Computed values

formula; symmetry; system; theory; remark; workfunction [eV]
PtZrGe2; Pmn2_1, No. 31; (100) facet, 8.2 Å film; GGA-PBEsol; -; 4.19
manganese phosphide; -; film, in (001) orientation,, about 9 Å thick, with Sb for the outermost P; GGA-PBE; -; 4.76
ScTaFe2; Fm-3m; (110) surface, 6.4 Å film; GGA-PBEsol; doubtful; 4.27
RuCoSi4; C2/m; (110) surface, 7.1 Å film; GGA-PBE; -; 4.82